Relaxed structures from a DFT study of Ga on Si's site at the Si core of the Frank partial of vacancy type in SiC (P63mc)

They can include metastable forms and reference structures, such as a clean host or a free molecule. Learned potentials proposed many of the starting structures, and made any amorphous part.

The defect in the dipole's cell (C360GaSi359, net moment 1 μB), relaxed in r2SCAN:
720
Lattice="15.9459 -19.0004 0.0069 16.0182 19.0004 0.1043 0 0 12.3107" pbc="T T T"
C 15.936 -9.07 0.031
Si 19.473 -8.435 0.049
C 21.25 -9 0.052
C 14.196 -6.485 0.051
C 19.478 -6.548 0.073
Si 15.984 -5.93 0.069
Si 21.235 -5.867 0.076
C 16.031 -4.059 0.107
C 21.247 -4.002 0.096
C 10.71 -3.706 0.071
Si 17.797 -3.438 0.112
Si 12.552 -3.339 0.106
C 8.99 2.868 0.118
Si 21.252 3.99 0.148
C 10.689 5.605 0.116
Si 7.114 5.748 0.065
C 16.012 5.928 0.124
C 21.276 5.852 0.107
Si 12.461 6.378 0.12
Si 17.772 6.571 0.116
C 7.126 7.65 0.064
C 12.469 8.251 0.097
C 17.769 8.462 0.091
Si 10.661 8.684 0.087
Si 15.992 9.08 0.091
C 10.662 10.559 0.065
C 17.875 -1.565 0.152
C 12.692 -1.512 0.19
Si 10.988 -0.872 0.249
Si 16.139 -0.936 0.163
Si 21.367 -0.916 0.153
C 16.128 0.929 0.195
Si 19.545 1.55 0.225
Si 14.396 1.551 0.209
C 14.296 3.408 0.164
C 19.494 3.421 0.157
Si 10.74 3.754 0.154
Si 16.037 4.057 0.154
C 11.046 0.915 0.294
C 21.279 0.915 0.307
Si 9.238 1.045 0.398
Si 6.325 0.248 1.222
C 4.487 -0.356 1.348
C 25.259 0.464 1.345
C 7.999 -3.323 1.4
C 2.629 -2.901 1.443
Si 4.45 -2.311 1.416
Si 0.772 0.321 1.423
C 16.779 -16.75 1.467
C 18.615 -14.199 1.519
C 13.233 -14.025 1.5
Si 15.03 -13.482 1.512
Si 20.401 -13.517 1.546
C 15.042 -11.564 1.542
C 9.73 -11.092 1.518
Si 13.285 -10.818 1.536
C 7.945 -8.385 1.5
Si 11.515 -8.146 1.538
C 6.165 -5.675 1.475
Si 7.969 -5.232 1.459
Si 24.241 -1.112 1.538
C 30.886 -0.305 1.533
Si 27.194 0.563 1.468
C 6.346 2.287 1.475
Si 2.654 2.88 1.468
C 20.4 -11.59 1.574
Si 18.606 -10.994 1.562
C 18.597 -9.096 1.582
C 13.266 -8.925 1.555
C 23.922 -8.755 1.602
Si 16.83 -8.455 1.578
Si 22.117 -8.308 1.597
C 16.843 -6.566 1.605
C 22.112 -6.443 1.612
C 11.521 -6.262 1.557
Si 18.611 -5.937 1.615
Si 13.342 -5.832 1.593
Si 23.862 -5.714 1.601
C 18.645 -4.064 1.644
C 13.399 -3.981 1.64
C 23.82 -3.898 1.609
Si 20.398 -3.406 1.644
Si 9.814 -3.021 1.614
Si 25.486 -3.001 1.585
C 29.163 -2.976 1.644
C 27.36 2.55 1.569
Si 29.185 3.037 1.573
Si 8.033 3.314 1.63
Si 23.88 3.801 1.577
C 8.027 5.216 1.617
C 23.932 5.65 1.588
Si 25.753 6.009 1.601
Si 9.778 6.1 1.646
Si 20.416 6.508 1.643
C 9.797 7.978 1.628
Si 7.981 8.373 1.606
C 15.125 8.42 1.635
C 20.418 8.391 1.621
Si 23.993 8.724 1.607
Si 13.331 8.944 1.631
Si 18.655 9.077 1.625
C 13.322 10.837 1.608
C 18.642 10.975 1.606
Si 11.514 11.301 1.602
Si 22.201 11.413 1.601
Si 16.856 11.633 1.603
C 11.5 13.205 1.59
C 16.843 13.554 1.583
Si 13.226 14.099 1.59
Si 18.635 14.172 1.575
Si 14.961 16.74 1.563
Si 15.186 -3.419 1.652
C 15.279 -1.554 1.7
C 20.493 -1.545 1.685
Si 13.557 -0.916 1.727
Si 18.737 -0.938 1.695
Si 16.964 1.562 1.733
C 11.681 3.32 1.705
C 16.897 3.437 1.697
C 22.093 3.361 1.691
Si 13.416 3.992 1.697
Si 18.645 4.055 1.692
C 13.373 5.839 1.663
C 18.642 5.93 1.658
Si 15.129 6.537 1.659
C 9.937 -1.182 1.818
C 13.571 0.925 1.758
C 18.698 0.927 1.753
Si 11.837 1.51 1.808
Si 22.173 1.514 1.885
C 8.765 -0.103 2.062
C 7.302 -0.57 2.575
Si 24.482 1.276 2.83
Si 7.176 -2.524 2.893
Si 3.551 0.308 2.919
C 14.038 -16.686 3.002
Si 15.866 -16.096 3.011
C 15.912 -14.169 3.046
Si 12.38 -13.292 3.043
Si 8.848 -7.851 3.039
C 8.835 -5.95 3.016
Si 5.31 -4.952 3.006
C 5.346 -3.003 2.965
C 1.716 -0.324 2.953
C 28.061 -0.262 3.033
C 3.583 2.239 2.998
Si 5.393 2.914 3.024
Si 17.708 -13.554 3.061
C 17.716 -11.635 3.093
C 12.383 -11.377 3.07
Si 15.941 -10.967 3.087
Si 21.263 -10.885 3.122
Si 10.636 -10.566 3.06
C 15.935 -9.071 3.109
C 21.25 -9 3.131
C 10.601 -8.673 3.071
Si 14.179 -8.364 3.101
Si 19.473 -8.434 3.127
Si 24.799 -8.042 3.14
C 14.196 -6.485 3.129
C 24.798 -6.175 3.139
Si 15.984 -5.93 3.147
Si 10.663 -5.575 3.096
Si 26.525 -5.271 3.131
C 10.71 -3.706 3.149
Si 22.985 -3.319 3.14
C 26.491 -3.347 3.126
Si 28.174 -2.355 3.095
C 23.156 -1.421 3.111
Si 29.952 0.353 3.066
C 24.698 3.097 3.095
Si 26.543 3.337 3.112
C 5.381 4.87 3.078
C 26.599 5.259 3.137
Si 7.114 5.748 3.143
Si 23.075 6.33 3.139
C 7.125 7.65 3.143
C 23.076 8.206 3.145
C 10.663 10.558 3.143
C 21.304 10.847 3.143
C 15.977 10.976 3.147
Si 14.177 11.55 3.145
Si 19.537 11.585 3.141
C 14.155 13.477 3.13
C 19.53 13.506 3.118
Si 15.928 14.186 3.12
C 15.92 16.116 3.103
Si 17.726 16.747 3.087
C 19.478 -6.548 3.151
Si 21.235 -5.866 3.154
C 16.031 -4.059 3.185
C 21.245 -4.001 3.178
Si 17.797 -3.438 3.19
Si 12.552 -3.339 3.183
C 17.875 -1.565 3.23
Si 16.138 -0.936 3.241
Si 21.364 -0.914 3.23
C 8.99 2.868 3.196
C 14.296 3.408 3.241
C 19.494 3.421 3.235
Si 10.74 3.754 3.232
Si 21.251 3.989 3.225
Si 16.037 4.057 3.232
C 10.689 5.605 3.194
C 16.012 5.928 3.202
C 21.276 5.852 3.184
Si 12.461 6.378 3.197
Si 17.773 6.57 3.194
C 12.469 8.251 3.175
C 17.77 8.461 3.169
Si 10.661 8.683 3.164
Si 21.321 8.955 3.156
Si 15.993 9.077 3.169
C 12.692 -1.512 3.268
Si 10.988 -0.872 3.326
C 16.128 0.929 3.273
Si 14.396 1.551 3.287
Si 19.544 1.55 3.302
C 11.046 0.915 3.372
C 21.277 0.916 3.385
Si 9.238 1.044 3.475
Si 6.326 0.248 4.3
C 4.489 -0.356 4.426
C 25.258 0.461 4.422
C 16.779 -16.752 4.545
Si 7.97 -5.232 4.536
C 7.999 -3.323 4.478
C 2.634 -2.901 4.522
Si 4.454 -2.311 4.495
Si 0.779 0.322 4.501
Si 27.188 0.529 4.549
Si 2.654 2.88 4.546
C 18.615 -14.2 4.596
C 13.231 -14.032 4.577
Si 15.028 -13.486 4.589
Si 20.4 -13.517 4.624
C 15.041 -11.566 4.62
C 9.729 -11.092 4.596
Si 18.605 -10.995 4.639
Si 13.285 -10.819 4.614
C 13.266 -8.926 4.633
C 7.945 -8.385 4.577
Si 11.515 -8.146 4.616
C 11.521 -6.262 4.635
C 6.166 -5.675 4.552
Si 24.232 -1.107 4.615
C 30.89 -0.307 4.613
C 6.346 2.287 4.552
C 27.363 2.527 4.639
Si 14.969 16.749 4.63
C 20.399 -11.59 4.651
C 18.597 -9.097 4.659
C 23.923 -8.751 4.679
Si 16.83 -8.456 4.655
Si 22.118 -8.306 4.674
C 16.843 -6.567 4.683
C 22.116 -6.44 4.689
Si 18.611 -5.937 4.693
Si 13.341 -5.832 4.67
Si 23.867 -5.712 4.678
C 18.643 -4.064 4.723
C 13.398 -3.981 4.718
C 23.841 -3.893 4.677
Si 15.185 -3.419 4.729
Si 20.395 -3.405 4.723
Si 9.815 -3.021 4.691
Si 25.501 -2.982 4.665
C 29.109 -2.938 4.657
Si 29.184 3.027 4.65
Si 8.034 3.314 4.707
Si 23.879 3.801 4.654
C 8.027 5.216 4.695
C 23.932 5.65 4.666
C 13.373 5.839 4.741
C 18.642 5.93 4.736
Si 25.753 6.008 4.679
Si 9.778 6.1 4.724
Si 15.128 6.537 4.736
Si 20.416 6.508 4.721
C 9.796 7.978 4.706
Si 7.982 8.375 4.683
C 15.124 8.42 4.712
C 20.418 8.391 4.699
Si 23.993 8.724 4.685
Si 13.33 8.941 4.709
Si 18.656 9.076 4.703
C 13.32 10.835 4.687
C 18.643 10.974 4.684
Si 11.512 11.298 4.679
Si 22.201 11.413 4.679
Si 16.858 11.632 4.681
C 11.497 13.209 4.668
C 16.846 13.552 4.661
Si 13.221 14.085 4.658
Si 18.638 14.171 4.653
C 15.279 -1.554 4.778
C 20.492 -1.544 4.763
Si 13.556 -0.916 4.805
Si 18.736 -0.937 4.773
C 13.571 0.925 4.835
C 18.698 0.927 4.831
Si 16.964 1.562 4.811
C 11.681 3.32 4.783
C 16.897 3.437 4.774
C 22.093 3.36 4.769
Si 13.416 3.992 4.775
Si 18.645 4.055 4.769
C 9.937 -1.182 4.896
Si 11.837 1.51 4.886
Si 22.172 1.514 4.962
C 8.765 -0.103 5.14
C 7.303 -0.57 5.652
Si 24.482 1.275 5.91
C 5.349 -3.003 6.043
Si 7.178 -2.524 5.971
C 1.716 -0.325 6.031
Si 3.552 0.308 5.997
C 14.038 -16.69 6.081
Si 15.866 -16.098 6.09
C 15.911 -14.17 6.124
Si 17.707 -13.554 6.139
Si 12.38 -13.295 6.121
C 12.383 -11.379 6.148
Si 10.636 -10.566 6.137
C 10.601 -8.673 6.148
Si 8.848 -7.851 6.116
C 8.835 -5.95 6.094
Si 5.312 -4.952 6.084
C 28.058 -0.268 6.116
Si 29.955 0.353 6.149
C 3.582 2.238 6.076
Si 5.393 2.914 6.101
C 17.715 -11.636 6.171
Si 15.941 -10.968 6.164
Si 21.263 -10.885 6.199
C 15.935 -9.072 6.187
C 21.251 -8.999 6.207
Si 14.179 -8.364 6.179
Si 19.473 -8.434 6.204
Si 24.799 -8.041 6.219
C 14.196 -6.486 6.206
C 19.48 -6.547 6.228
C 24.799 -6.173 6.217
Si 15.983 -5.929 6.225
Si 21.237 -5.866 6.231
Si 10.663 -5.575 6.174
Si 26.524 -5.269 6.213
C 10.71 -3.706 6.227
Si 22.994 -3.318 6.214
C 26.49 -3.342 6.206
Si 28.16 -2.341 6.178
C 23.158 -1.421 6.188
C 24.698 3.095 6.172
Si 26.544 3.327 6.188
C 5.381 4.87 6.155
C 26.599 5.253 6.212
Si 7.114 5.748 6.221
Si 23.074 6.33 6.216
C 7.126 7.651 6.22
C 23.076 8.206 6.222
C 17.769 8.462 6.246
Si 10.66 8.682 6.242
Si 21.321 8.955 6.233
Si 15.992 9.078 6.246
C 10.663 10.559 6.221
C 21.305 10.846 6.22
C 15.976 10.978 6.224
Si 14.174 11.551 6.22
Si 19.538 11.584 6.218
C 14.15 13.488 6.2
C 19.532 13.506 6.196
Si 15.929 14.185 6.195
C 15.907 16.115 6.172
Si 17.725 16.747 6.161
C 16.029 -4.058 6.262
C 21.251 -4 6.251
Si 17.795 -3.438 6.267
Si 12.552 -3.339 6.261
C 17.874 -1.565 6.308
C 12.692 -1.512 6.345
Si 16.138 -0.935 6.319
Si 21.364 -0.914 6.308
C 8.99 2.868 6.273
C 14.296 3.408 6.319
C 19.494 3.421 6.313
Si 10.74 3.753 6.309
Si 21.251 3.989 6.303
Si 16.037 4.057 6.31
C 10.689 5.604 6.272
C 16.012 5.928 6.279
C 21.276 5.852 6.262
Si 12.461 6.377 6.275
Si 17.773 6.571 6.271
C 12.468 8.25 6.252
Si 10.988 -0.872 6.404
C 11.047 0.915 6.45
C 16.128 0.929 6.35
Si 14.396 1.551 6.364
Si 19.545 1.55 6.38
C 21.279 0.916 6.462
Si 9.238 1.044 6.553
Si 6.326 0.248 7.377
C 4.489 -0.356 7.504
C 25.259 0.461 7.501
C 16.779 -16.752 7.623
C 6.166 -5.675 7.63
Si 7.97 -5.232 7.614
C 7.999 -3.323 7.556
C 2.634 -2.902 7.596
Si 4.454 -2.311 7.571
Si 0.779 0.322 7.58
Si 27.189 0.529 7.637
C 6.346 2.287 7.63
Si 2.654 2.88 7.624
C 18.615 -14.199 7.674
C 13.231 -14.032 7.655
Si 15.028 -13.486 7.668
Si 20.4 -13.517 7.701
C 15.041 -11.566 7.698
C 20.4 -11.59 7.728
C 9.729 -11.092 7.672
Si 18.605 -10.995 7.716
Si 13.285 -10.819 7.691
C 18.597 -9.096 7.736
C 13.266 -8.926 7.71
Si 16.83 -8.456 7.732
C 7.945 -8.385 7.655
Si 11.515 -8.146 7.694
C 11.521 -6.262 7.713
Si 13.341 -5.832 7.748
C 29.109 -2.937 7.709
Si 24.233 -1.107 7.696
C 30.891 -0.306 7.691
C 27.363 2.528 7.716
Si 29.184 3.028 7.73
Si 23.879 3.801 7.732
C 23.932 5.65 7.742
C 11.497 13.209 7.744
C 16.846 13.552 7.736
Si 13.221 14.085 7.736
Si 18.638 14.171 7.73
Si 14.97 16.75 7.709
C 23.923 -8.751 7.756
Si 22.118 -8.306 7.751
C 16.843 -6.567 7.76
C 22.116 -6.44 7.766
Si 18.611 -5.937 7.77
Si 23.867 -5.711 7.758
C 18.643 -4.064 7.798
C 13.398 -3.981 7.796
C 23.842 -3.892 7.753
Si 15.185 -3.419 7.807
Si 20.396 -3.405 7.797
Si 9.815 -3.021 7.769
Si 25.501 -2.981 7.753
C 20.492 -1.544 7.84
Si 8.034 3.314 7.785
C 22.093 3.361 7.846
Si 18.645 4.055 7.847
C 8.027 5.216 7.773
C 13.373 5.839 7.819
C 18.642 5.93 7.814
Si 25.753 6.009 7.754
Si 9.778 6.1 7.802
Si 15.128 6.537 7.814
Si 20.416 6.508 7.799
C 9.796 7.978 7.784
Si 7.982 8.375 7.761
C 15.124 8.42 7.79
C 20.418 8.391 7.776
Si 23.993 8.724 7.762
Si 13.33 8.942 7.786
Si 18.656 9.076 7.781
C 13.32 10.835 7.762
C 18.643 10.974 7.761
Si 11.512 11.298 7.758
Si 22.201 11.413 7.757
Si 16.858 11.632 7.759
C 15.279 -1.554 7.856
Si 13.556 -0.916 7.882
Si 18.736 -0.937 7.851
C 13.571 0.925 7.913
C 18.698 0.927 7.909
Si 16.964 1.562 7.889
C 11.681 3.32 7.861
C 16.897 3.437 7.852
Si 13.416 3.992 7.853
C 9.937 -1.182 7.974
Si 11.837 1.51 7.964
Si 22.173 1.514 8.04
C 8.765 -0.103 8.218
C 7.303 -0.571 8.73
Si 7.176 -2.524 9.049
Si 24.485 1.277 8.99
C 5.346 -3.003 9.121
C 1.716 -0.324 9.109
Si 3.551 0.308 9.075
C 14.039 -16.686 9.159
Si 15.866 -16.096 9.169
C 15.912 -14.169 9.202
Si 17.708 -13.554 9.217
Si 12.38 -13.291 9.198
C 17.716 -11.635 9.248
C 12.383 -11.376 9.225
Si 15.941 -10.966 9.242
Si 10.636 -10.566 9.214
C 10.601 -8.673 9.226
Si 8.848 -7.851 9.194
C 8.835 -5.95 9.172
Si 5.31 -4.952 9.162
C 28.061 -0.261 9.197
Si 29.953 0.353 9.231
C 3.583 2.239 9.154
Si 5.393 2.914 9.179
C 24.699 3.099 9.248
C 5.381 4.87 9.233
C 15.92 16.116 9.242
Si 17.726 16.747 9.235
Si 21.263 -10.885 9.276
C 15.935 -9.071 9.264
C 21.25 -9 9.284
Si 14.179 -8.364 9.256
Si 19.473 -8.434 9.282
Si 24.799 -8.042 9.297
C 14.196 -6.485 9.284
C 19.479 -6.548 9.305
C 24.798 -6.175 9.295
Si 15.984 -5.929 9.302
Si 21.235 -5.866 9.308
Si 10.662 -5.575 9.252
Si 26.526 -5.27 9.295
C 16.031 -4.059 9.34
C 21.245 -4.001 9.325
C 10.71 -3.706 9.305
Si 17.797 -3.438 9.345
Si 12.552 -3.339 9.339
Si 22.985 -3.319 9.289
C 26.491 -3.346 9.287
Si 28.175 -2.354 9.261
C 23.157 -1.421 9.266
Si 26.543 3.339 9.263
C 26.599 5.261 9.286
C 10.689 5.605 9.349
Si 7.114 5.748 9.298
C 21.276 5.852 9.34
Si 23.075 6.33 9.294
Si 17.773 6.57 9.349
C 7.125 7.65 9.297
C 23.076 8.206 9.3
C 12.469 8.251 9.33
C 17.77 8.461 9.324
Si 10.661 8.683 9.32
Si 21.321 8.955 9.311
Si 15.993 9.078 9.324
C 10.663 10.559 9.298
C 21.304 10.847 9.298
C 15.977 10.976 9.302
Si 14.177 11.551 9.295
Si 19.537 11.585 9.296
C 14.155 13.477 9.271
C 19.53 13.506 9.274
Si 15.928 14.186 9.27
C 17.875 -1.565 9.385
C 12.692 -1.512 9.423
Si 16.138 -0.936 9.396
Si 21.365 -0.914 9.386
C 16.128 0.929 9.428
Si 14.396 1.551 9.442
C 8.99 2.868 9.351
C 14.296 3.408 9.397
C 19.494 3.421 9.391
Si 10.74 3.754 9.387
Si 21.251 3.99 9.381
Si 16.037 4.057 9.387
C 16.012 5.928 9.357
Si 12.461 6.378 9.353
Si 10.988 -0.872 9.482
C 11.046 0.915 9.528
C 21.279 0.916 9.54
Si 19.545 1.55 9.458
Si 9.238 1.044 9.631
Si 6.325 0.248 10.455
C 7.999 -3.323 10.633
Si 4.45 -2.311 10.65
C 4.488 -0.356 10.582
C 25.262 0.466 10.578
C 16.78 -16.75 10.701
C 13.233 -14.024 10.731
Si 15.03 -13.482 10.745
C 9.73 -11.092 10.75
C 7.945 -8.385 10.733
C 6.165 -5.675 10.708
Si 7.969 -5.232 10.692
C 29.163 -2.973 10.722
C 2.629 -2.901 10.675
Si 0.773 0.321 10.658
Si 27.197 0.566 10.716
C 6.346 2.287 10.708
Si 2.654 2.88 10.701
C 18.615 -14.199 10.752
Si 20.401 -13.516 10.779
C 15.042 -11.563 10.775
C 20.4 -11.59 10.806
Si 18.606 -10.994 10.794
Si 13.286 -10.818 10.768
C 18.597 -9.096 10.814
C 13.266 -8.925 10.788
C 23.922 -8.755 10.833
Si 16.83 -8.455 10.81
Si 22.117 -8.308 10.829
Si 11.515 -8.146 10.771
C 16.843 -6.566 10.838
C 22.112 -6.443 10.843
C 11.521 -6.262 10.79
Si 18.611 -5.937 10.848
Si 13.342 -5.832 10.826
Si 23.862 -5.714 10.835
C 23.821 -3.897 10.822
Si 9.814 -3.021 10.847
Si 25.488 -3 10.836
Si 24.242 -1.112 10.772
C 30.888 -0.305 10.77
C 27.361 2.554 10.784
Si 29.186 3.038 10.807
Si 23.88 3.802 10.81
C 23.932 5.651 10.82
Si 25.753 6.01 10.832
Si 7.981 8.373 10.838
Si 23.993 8.724 10.84
C 13.322 10.837 10.84
C 18.642 10.975 10.839
Si 11.514 11.302 10.835
Si 22.201 11.413 10.834
Si 16.856 11.633 10.837
C 11.5 13.206 10.822
C 16.843 13.554 10.815
Si 13.225 14.101 10.804
Si 18.635 14.172 10.808
Si 14.962 16.741 10.776
C 18.645 -4.064 10.877
C 13.399 -3.981 10.873
Si 15.186 -3.419 10.884
Si 20.398 -3.406 10.876
C 15.279 -1.554 10.933
C 20.493 -1.544 10.918
Si 18.737 -0.938 10.929
Si 8.033 3.314 10.863
C 11.681 3.32 10.938
C 16.897 3.437 10.93
C 22.094 3.361 10.924
Si 13.416 3.992 10.93
Si 18.645 4.055 10.925
C 8.027 5.216 10.85
C 13.373 5.839 10.897
C 18.642 5.93 10.892
Si 9.778 6.1 10.88
Si 15.129 6.537 10.892
Si 20.416 6.508 10.876
C 9.797 7.978 10.861
C 15.125 8.42 10.868
C 20.418 8.391 10.854
Si 13.331 8.944 10.865
Si 18.655 9.077 10.858
Si 13.557 -0.916 10.96
C 13.571 0.925 10.991
C 18.699 0.927 10.986
Si 11.837 1.51 11.041
Si 16.965 1.562 10.966
C 9.937 -1.182 11.051
Si 22.174 1.514 11.119
C 8.764 -0.103 11.296
C 7.302 -0.571 11.808
Si 7.176 -2.524 12.126
Si 24.483 1.276 12.065
C 14.049 -16.668 12.236
Si 15.869 -16.088 12.245
C 8.835 -5.95 12.249
Si 5.309 -4.952 12.239
C 5.345 -3.003 12.198
C 1.714 -0.324 12.187
Si 3.549 0.308 12.153
C 3.582 2.238 12.231
C 15.916 -14.163 12.279
Si 17.71 -13.551 12.294
Si 12.381 -13.29 12.276
C 17.717 -11.633 12.326
C 12.383 -11.375 12.303
Si 15.942 -10.966 12.32
Si 10.637 -10.566 12.292
C 10.601 -8.673 12.303
Si 14.179 -8.364 12.334
Si 8.848 -7.851 12.272
Si 10.662 -5.575 12.329
Ga 28.142 -2.29 12.334
C 23.159 -1.422 12.343
C 28.067 -0.127 12.264
Si 29.941 0.376 12.302
Si 5.393 2.913 12.257
C 24.699 3.098 12.327
Si 26.544 3.338 12.343
C 5.381 4.87 12.311
C 15.904 16.115 12.328
Si 17.716 16.747 12.316
Si 21.263 -10.885 12.354
Si 24.795 -8.046 12.374
C 24.789 -6.186 12.372
Si 26.511 -5.276 12.368
C 26.404 -3.411 12.364
Si 22.991 -3.321 12.37
C 26.6 5.261 12.367
Si 23.075 6.33 12.372
C 23.076 8.206 12.378
Si 21.321 8.955 12.389
C 21.304 10.847 12.376
C 15.975 10.98 12.38
Si 14.173 11.559 12.375
Si 19.536 11.585 12.374
C 14.149 13.492 12.355
C 19.529 13.506 12.352
Si 15.923 14.189 12.35
